formula & space group & system & method & remark & result \\
\hline
Zr2Si2TeSe & P4mm & In substituting for Si, 1 in 8 & optB88-vdW & doubtful: it includes the strain energy of another functional's geometry & substitution energy 1.37 eV \\
Sr2Pd2Ag & P4/mbm & (100) surface, 7.4 Å film & SevenNet-l3i5 (machine-learned potential) & - & surface energy 0.47 J/m2 \\
Cl3 F1 K2 V1 & Immm & - & r2SCAN & not the ground state & largest spin moment on one atom 2.375 μB \\
delafossite copper gallium oxide & - & sodium-for-gallium substitution, doped with 25% sodium & SOGGA & - & net spin moment of the cell 2 μB; largest spin moment on one atom 0.299 μB \\
Mg2Rh5CoB2 & P4/mbm & - & r2SCAN & - & density of states within about 0.4 eV of the Fermi level 0.404 states/eV per atom; spin polarisation near the Fermi level -22.67 %; largest spin moment on one atom 2.324 μB \\
Fe5 Pt3 & Cmmm & - & r²SCAN+rVV10 & - & density of states within about 0.4 eV of the Fermi level 0.654 states/eV per atom; spin polarisation near the Fermi level -59.38 %; largest spin moment on one atom 3.192 μB \\
F6 In1 V1 Zn1(112̄0) & P312 & 8.0 Å thin film & HSE06 & - & ionization potential 6.93 eV \\
Co4 Fe1(101̄0) & P3̄m1 & 8.5 Å thin film & PBEsol & - & work function 4.87 eV \\
CsNa2As & Pmmn & Cd substituting for Na, 1 in 16 & PET-OMat-S (machine-learned potential) & - & substitution energy 0.27 eV \\
Ca2 Mg1 Pt2(100) & Immm & 4.3 Å thin film & HSEsol & - & theoretical band gap 0.00 eV \\
InGa5AlSb7 & Cm & neutral Al interstitial, 42-atom cell, from the pure elements & HSE06 & doubtful: it includes the strain energy of another functional's geometry & formation energy 2.02 eV \\
Au4 La1(001) & I4/mmm & 9.7 Å thin film & HISS & - & density of states within about 0.2 eV of the Fermi level 0.288 states/eV per atom \\
Ag1 In2 Mn1 Te4 & I4̄2m & mercury-for-indium substitution, 1 out of 8 & HSE06 & - & net spin moment of the cell 17.75 μB; largest spin moment on one atom 4.443 μB \\
Ru1 Ta3 & P4/mmm & - & v2-sregTM & - & density of states within about 0.4 eV of the Fermi level 0.515 states/eV per atom \\
Se2 Sm1 Tl1(112̄0) & R3̄m & 4.2 Å thin film & PBEsol+SOC & - & density of states within about 0.2 eV of the Fermi level 2.383 states/eV per atom; largest spin moment on one atom 5.222 μB; largest orbital moment on one atom, in size 2.090 μB \\
La₂CuO₄ (lanthanum cuprate) & Cmce & - & BLYP & - & density of states within about 0.4 eV of the Fermi level 0.155 states/eV per atom \\